First-principles data

compound	symmetry	system	functional	remark	surface energy σ [J/m2]
(100) tetragonal PtCaBa surface	P4/nmm	4.7 Å slab	PET-OMat-S (machine-learned potential)	-	0.17
(100) tetragonal PdHf2Ge2 surface	P4/mbm	13.1 Å slab	DFT-r2SCAN	-	1.88
Zn2NBr	Pna21	(100) surface, 12.4 Å film	DFT-HSE06	doubtful: it includes the strain energy of another functional's geometry	0.64
(10-10) rhombohedral CrAgTe2 surface	R-3m	3.4 Å slab	DFT-r2SCAN	-	0.53
(001) cubic Al12Re surface	Im-3	3.7 Å slab	HSE12s	doubtful: it includes the strain energy of another functional's geometry	1.37
(101) tetragonal NiPt3Fe2 surface	P4/mmm	10.4 Å slab	SevenNet-l3i5 (machine-learned potential)	-	1.69
CaCo2As2	P4/nmm	(100) surface, 4.0 Å film	optPBE-vdW	doubtful: it includes the strain energy of another functional's geometry	0.85
NbNi4	Imma	(001) surface, 12.2 Å film	HSE12	doubtful: it includes the strain energy of another functional's geometry	2.33
MgZnS2	Pmc21	(010) surface, 20.3 Å film	r2SCAN+D3(BJ)	doubtful: it includes the strain energy of another functional's geometry	0.76
(001) wolframite-type NbGaO4 surface	-	4.9 Å slab	MACE-MPA-0 (machine-learned potential)	-	0.86
(010) monoclinic SnPb5Te6 surface	C2/m	6.8 Å slab	PET-OMat-S (machine-learned potential)	-	0.40
(10-10) hexagonal PdScP surface	P-62m	11.3 Å slab	DFT-r2SCAN	-	1.78
(010) monoclinic BiAs3Se6 surface	P2_1/m	7.7 Å slab	DFT (LDA)	doubtful: it includes the strain energy of another functional's geometry	0.41
Ti5CN4	I4/mmm	(110) surface, 6.3 Å film	TM	doubtful: it includes the strain energy of another functional's geometry	1.70
(0001) rhombohedral Al2Fe5 surface	R-3m	11.6 Å slab	DFT-PBEsol	-	2.76
(001) orthorhombic Al2MnGe surface	Cmcm	15.7 Å slab	HSE12	doubtful: it includes the strain energy of another functional's geometry	1.27